{"formula": "NaCuZnSnS4", "sg": "I-4", "xc": "LDA", "bulk modulus K [GPa]": 66}
{"formula": "Rh3PtAl4", "sg": "P4/mmm", "xc": "PET-MAD-S 1.6 (machine-learned potential)", "remark": "doubtful: it relaxed to a cell whose proportions differ from the given one's by over 8%", "bulk modulus K [GPa]": 173}
{"formula": "TiVAl2", "sg": "I4/mmm", "xc": "PBEsol", "bulk modulus K [GPa]": 136}
{"formula": "Hf3Pd4Si4", "sg": "Immm", "xc": "PET-MAD-S 1.6 (machine-learned potential)", "bulk modulus K [GPa]": 173}
{"formula": "Au6Cu", "sg": "I4/mmm", "xc": "PBEsol", "remark": "doubtful: the cells may differ in a second way, such as a distortion that only some of them made, so their differences needn't come from the stated change", "bulk modulus K [GPa]": 175}
{"formula": "MgLaAg2", "sg": "P6_3/mmc", "xc": "PET-OMat-S (machine-learned potential)", "bulk modulus K [GPa]": 54}
{"formula": "Fe4Co2PtNi9", "sg": "Pmmm", "xc": "PET-OMat-S (machine-learned potential)", "bulk modulus K [GPa]": 154}
{"formula": "K2CoF2Br2", "sg": "C2/m", "xc": "CHGNet 0.3.0 (machine-learned potential)", "bulk modulus K [GPa]": 23}
{"formula": "HfZr5Al2N2", "sg": "Amm2", "xc": "PET-OMAD-S (machine-learned potential)", "bulk modulus K [GPa]": 126}
{"formula": "Fe13Co2Pt", "sg": "P4/mmm", "xc": "EAM (force field)", "bulk modulus K [GPa]": 191}
{"formula": "Al4ZrSiO10", "sg": "Amm2", "xc": "PBEsol", "bulk modulus K [GPa]": 193}
{"formula": "Ti2PdSi2", "sg": "P4/mbm", "xc": "MACE-MPA-0 (machine-learned potential)", "bulk modulus K [GPa]": 146}
{"formula": "TiMo8", "sg": "I4/mmm", "xc": "EAM (force field)", "bulk modulus K [GPa]": 239}
{"formula": "CoAu3Cu2Sn6", "sg": "C2/m", "xc": "PBEsol", "bulk modulus K [GPa]": 97}
{"formula": "Ca2PdIn8", "sg": "P4/mmm", "xc": "PBEsol", "bulk modulus K [GPa]": 52}
{"formula": "Al5As2P2Sb", "sg": "Imm2", "xc": "GFN1-xTB (tight binding)", "bulk modulus K [GPa]": 69}
{"formula": "Ca2Pd3Bi", "sg": "R-3m", "xc": "PET-OMat-S (machine-learned potential)", "bulk modulus K [GPa]": 75}
{"formula": "IrGeP", "sg": "Pmn2_1", "xc": "PBEsol", "bulk modulus K [GPa]": 186}
{"formula": "SrMgSe2", "sg": "R-3m", "xc": "PBEsol", "bulk modulus K [GPa]": 54}
{"formula": "Mg2Hg4S2TeSe3", "sg": "Cm", "xc": "MACE-MPA-0 (machine-learned potential)", "bulk modulus K [GPa]": 39}
{"formula": "Y4Zn3Al", "sg": "R-3m", "xc": "MACE-MPA-0 (machine-learned potential)", "bulk modulus K [GPa]": 59}
{"formula": "Tl4STe", "sg": "P-1", "xc": "PET-MAD-S 1.6 (machine-learned potential)", "bulk modulus K [GPa]": 17}
{"formula": "HfS2Br2", "sg": "C2/m", "xc": "PET-OMat-S+D3(BJ) (machine-learned potential)", "bulk modulus K [GPa]": 23}
{"formula": "Sn5GeSi5C", "sg": "Cm", "xc": "PET-OMat-S (machine-learned potential)", "bulk modulus K [GPa]": 60}